crystal  case  method  remark  result
a bilayer of GaSe-type GaInS2 (S-In-Ga-S from the bottom) on PtSe2 in AbC BaaB stacking  sites lettered from the bottom, anions in capitals, strained to a common lattice  rev-vdW-DF2  not checked against measurements  electrostatic potential step Δφ across the slab (vacuum above minus below) 329.7 mV; ω_shear (rigid layers) 15.2 cm⁻¹; layer-breathing phonon frequency with the layers treated as rigid 27.0 cm⁻¹
bilayer of GaSe-type GaInS2 (S-Ga-In-S from the bottom) on GaSe in AbbA CaaC stacking  anion positions in capital letters, lowest plane first, strained to remove the lattice mismatch  HSE06-D3(BJ) on r2SCAN+rVV10 geometries  not checked against measurements  electrostatic potential step Δφ across the slab (vacuum above minus below) -404.8 mV
bilayer of GaSe-type Ga2SSe (S-Ga-Ga-Se from the bottom) in AbbA AccA stacking  anion positions in capital letters, lowest atomic plane first  rev-vdW-DF2  not checked against measurements  electrostatic potential step Δφ across the slab (vacuum above minus below) 530.3 mV
SnSSe over SnSe2 (Se, Sn and S planes from the bottom up) at the AbC AbC/AbC BcA midpoint stacking  anion positions in capital letters, lowest plane first, strained to remove the lattice mismatch  optB86b-vdW  not checked against measurements  electrostatic potential step Δφ across the slab (vacuum above minus below) -330.8 mV
HfSSe on GaSe with the S plane at the interface (S-Hf-Se upward), AbbA CaB stacking  anion positions in capital letters, lowest plane first, strained to remove the lattice mismatch  HSE06-D3(BJ) on r2SCAN+rVV10 geometries  not checked against measurements  electrostatic potential step Δφ across the slab (vacuum above minus below) -29.0 mV
PtSSe(Se-Pt-S)/HfS2 in AbC BcA stacking, PtSSe on top and its atoms listed from the bottom  anion positions in capital letters, lowest plane first, strained to remove the lattice mismatch  HSE06-D3(BJ) on r2SCAN+rVV10 geometries  not checked against measurements  electrostatic potential step Δφ across the slab (vacuum above minus below) -771.9 mV